DFT results

When HgSn₃SbP [P2₁/m, no. 11] is calculated with r2SCAN+rVV10, from the optical spectrum, the plasma energy of the free electrons is 3.70 eV.
We ran PBEsol, from the optical spectrum on RbNi₄As₃ [P4/mmm, no. 123] (wavelength: 633, thickness: 10) and found that its plasma energy of the free electrons is 3.96 eV.
We ran r2SCAN, from the optical spectrum on BiMn2O6 [P-31m] and found that its plasma energy of the free electrons is 1.92 eV.
We ran r2SCAN+rVV10, from the optical spectrum on Zr₄TaC₄ [I4/m, no. 87] and found that its plasma energy of the free electrons is 3.71 eV.
We ran r2SCAN, from the optical spectrum on Ba3Ta4O12 [Im-3m] and found that its plasma energy of the free electrons is 3.70 eV.
When LaCoSb2 [P4/nmm] is calculated with r2SCAN, from the optical spectrum, the plasma energy of the free electrons is 3.44 eV.
We ran r2SCAN, from the optical spectrum on AcCu₂Al₅ [Immm, no. 71] and found that its plasma energy of the free electrons is 4.32 eV.
When NbTeSe [P3m1] is calculated with r2SCAN, from the optical spectrum, the plasma energy of the free electrons is 1.37 eV.
When Pd₁₃Te₂ [C2/m, no. 12] is calculated with r2SCAN, from the optical spectrum, the plasma energy of the free electrons is 3.50 eV.
When TbFeB [P4/nmm, no. 129] is calculated with r2SCAN, from the optical spectrum, the plasma energy of the free electrons is 3.11 eV.
When In₄PbBi₃ [I4/mcm, no. 140] is calculated with r2SCAN+rVV10, from the optical spectrum, the plasma energy of the free electrons is 4.18 eV.
When NbPSe [Immm, no. 71] (wavelength: 555, thickness: 200) is calculated with PBEsol, from the optical spectrum, the plasma energy of the free electrons is 3.26 eV.
We ran r2SCAN, from the optical spectrum on Ti₂Nb₅Mo₄ [I4/mmm, no. 139] and found that its plasma energy of the free electrons is 6.00 eV.
When FeCo₇ [Im3̄m, no. 229] is calculated with r2SCAN, from the optical spectrum, the plasma energy of the free electrons is 8.07 eV.
When Ta₁₁W₅ [Pm, no. 6] is calculated with r2SCAN+rVV10, from the optical spectrum, the plasma energy of the free electrons is 7.23 eV.
We ran r2SCAN, from the optical spectrum on La₃AlC₃ [Pmma, no. 51] and found that its plasma energy of the free electrons is 2.55 eV.
When Ca₅Al₂Bi₆ [Pbam, no. 55] is calculated with r2SCAN, from the optical spectrum, the plasma energy of the free electrons is 1.78 eV.
We ran r2SCAN, from the optical spectrum on Th₃Ni₃Sn₄ [I4̄3d, no. 220] and found that its plasma energy of the free electrons is 1.48 eV.
When LaYCu₁₀ [Pmmm, no. 47] is calculated with r2SCAN, from the optical spectrum, the plasma energy of the free electrons is 4.98 eV.
We ran r2SCAN, from the optical spectrum on ZrNb₃C₄ [R3̄m, no. 166] and found that its plasma energy of the free electrons is 5.58 eV.
When LaPdCd [P6̄2m, no. 189] is calculated with r2SCAN, from the optical spectrum, the plasma energy of the free electrons is 3.35 eV.
When Hf3Si [P42/n] is calculated with r2SCAN, from the optical spectrum, the plasma energy of the free electrons is 1.74 eV.
We ran r2SCAN, from the optical spectrum on Ta2W5 [R-3m] and found that its plasma energy of the free electrons is 6.25 eV.
When Sc₂BiO [P4/nmm, no. 129] is calculated with r2SCAN, from the optical spectrum, the plasma energy of the free electrons is 2.41 eV.
When γ''-NbNi3 [I4/mmm] is calculated with r2SCAN, from the optical spectrum, the plasma energy of the free electrons is 4.23 eV.
When Sc₃SbSe₂ [C2/c, no. 15] (wavelength: 633, thickness: 10) is calculated with PBEsol, from the optical spectrum, the plasma energy of the free electrons is 3.83 eV.
We ran r2SCAN+rVV10, from the optical spectrum on Nb₂Mo [I4/mmm, no. 139] and found that its plasma energy of the free electrons is 7.54 eV.
We ran r2SCAN, from the optical spectrum on perovskite CaRhO₃ and found that its plasma energy of the free electrons is 1.67 eV.
When Zr₆In₂N [Fm3̄m, no. 225] is calculated with r2SCAN, from the optical spectrum, the plasma energy of the free electrons is 1.97 eV.
We ran r2SCAN, from the optical spectrum on Rh4Cu [R-3m] and found that its plasma energy of the free electrons is 7.54 eV.
We ran r2SCAN, from the optical spectrum on CaCu₂Ga₃ [P6/mmm, no. 191] and found that its plasma energy of the free electrons is 6.19 eV.
We ran r2SCAN, from the optical spectrum on LiZn₃Ga [P2₁/m, no. 11] and found that its plasma energy of the free electrons is 6.55 eV.